1. Si0.5Ge0.5(100)-(2×1), with one H on each dimer atom, C atom (in C4H12HfO4; bonded to 3 H and O; C-O 1.40 Å; one of 3 alike) of reacted Hf(OMe)4 (inserted into a surface Ge-Si bond), coverage 0.82 per nm²: PBEsol ΔSCF on r²SCAN+rVV10 geometries (remark: its lab check passed, but had no case like this; one random arrangement of the alloy; other products may be lower) core-level C 1s binding energy (from the vacuum level of the adsorbate-free surface, calibrated to one measured line) 291.14 eV
2. subsurface O interstitial at the Al-terminated Al$_3$Ti(110) surface, weakest-bound O at 10.0 atoms/nm² (7/cell), most stable subsurface site at depth ≤ 2.15 Å, others still adsorbed: r²SCAN+rVV10 on rescaled rev-vdW-DF2 geometries (remark: the same calculation in rev-vdW-DF2 missed its lab check on pure metals; the layer reconstructs the surface, and other reconstructions may be lower; metastable, as a structure with another adatom moved lies lower; reference state: metastable, as a structure with one of the layer's atoms under the surface lies lower) energy relative to O on the surface 0.08 eV
3. bare (010) surface of NiSi (space group Pnma, b < a and b < c), C atom (in C3NiO3; bonded to O and Ni, and to Ni of the surface) of reacted Ni(CO)4 (split into C3NiO3 (on Ni and Si) and CO (on Ni)), coverage = 0.89/nm2: r²SCAN ΔSCF on r²SCAN+rVV10 geometries (remark: its lab check passed, but had no case like this; the thin slab distorts; the surface is metastable, as it has a lower form; other products may be lower) core-level C 1s binding energy (from the Fermi level, calibrated to one measured line) 286.08 eV
4. Cl⁻ formation from gaseous GaCl(OH$_2$) by electron-induced ion-pair dissociation, leaving Ga(OH$_2$)⁺: B2GP-PLYP-D3(BJ)//ωB97X-D3(BJ) (remark: not checked against measurements) thermochemical threshold energy at 0 K 6.41 eV
5. amorphous ternary oxide containing gallium and zinc in a mole ratio of 1 to 5, Ga atom (bonded to 4 O; 4.00 Å from the defect) at an O vacancy holding one H (charge +1; as H on metal; the missing O was bonded to 1 Ga and 2 Zn; nearest metals Ga at 1.9 Å, Zn at 2.0 Å, Zn at 2.6 Å, Zn at 2.8 Å and Zn at 2.9 Å): LAK on r²SCAN geometries (remark: such values missed their lab check; a learned potential made the glass; includes a lasting rearrangement of the glass) quadrupole coupling C_Q of ⁷¹Ga -19.1 MHz
6. amorphous InGaZnO4 of low density (5.53 g/cm³), In atom (bonded to 6 O at 2.09 to 2.52 Å), defect-free, quenched sample 6: LAK on r²SCAN geometries (remark: such values missed their lab check, which had only other elements; a learned potential made the glass) quadrupole coupling C_Q of ¹¹⁵In 223 MHz
7. gas-phase reaction Ga(Me-amd)3 + H2O → Ga(OH)(Me-amd)2 + HMe-amd, Me-amd: N,N'-dimethylacetamidinato: ωB97M-V//PBE0-D3(BJ) (remark: not checked against measurements; the saddle lies below the separated products; the reactants first form a complex; the barrier from the reactants' complex may be much higher) activation enthalpy at 298 K (one step, from separated reactants) -50.9 kJ/mol, Gibbs energy of activation at 298 K and 1 bar (one step, from separated reactants) 12 kJ/mol, Gibbs energy of activation at 500 K and 1 bar (one step, from separated reactants) 52 kJ/mol, Gibbs energy of activation at 700 K and 1 bar (one step, from separated reactants) 91 kJ/mol
8. sapphire (aluminum oxide), phosphorus at the aluminum position, total magnetic moment 1 μB for q = -3 and 0 μB for q = -4: DD-r²SCAN (remark: one charge is never the lowest (negative U); an unsure charge correction) mass-weighted displacement ΔQ between the charge states (-3/-4) 3.25 amu^½ Å, largest displacement of an atom between the charge states (-3/-4) 0.32 Å